First-principles data

Within LDA on r2SCAN+rVV10 geometries, an unsupported 6-cation-layer (100) slab cleaved from ferroelectric o-HfO2 (Pca21) (polar axis c, 1×2 cell, bare, doped with 1 Al for Hf and 1 interstitial H per 51 Å² cell, dopants in the outermost cation layer) (remark: not checked against measurements; the doped film is only metastable) is found to have a solution energy (taking up corundum and H2O and giving off monoclinic HfO2) of -1.170 eV per Al and a change on doping in the vacuum-level step (face near the dopants minus far face) of -0.24 eV.